{"compound": "hydroxylated monoclinic HfO2(001), with 7.6 bridging OH per nm², then modified (added HCl: 5.7 per nm²)", "system": "recoil ejection of Cl from the surface, kick along the outward normal to the Cl atom, which has no covalent bonds to the surface and is outermost, 1.06 nm² cell at 0 K, one trajectory after a recoil of 5.597 eV", "method": "r2SCAN molecular dynamics", "height gained by the chlorine atom after 10.3 fs [Å]": 0.56, "height gained by the chlorine atom after 19.3 fs [Å]": 1.02, "height gained by the chlorine atom after 29.8 fs [Å]": 1.51, "height gained by the chlorine atom after 41.8 fs [Å]": 2.02, "height gained by the chlorine atom after 55.3 fs [Å]": 2.55}